When CH$_2$ on CH$_2$CHCHCH$_2$-precovered Ru(0001) (2.0 CH$_2$CHCHCH$_2$/nm²) (1.02 nm² cell) is calculated with rev-vdW-DF2, the shortest C–Ru bond length between adsorbate and surface is 2.07 Å, the shortest H–Ru bond length between adsorbate and surface is 1.83 Å and the max. C-H bond length (adsorbate) is 1.21 Å.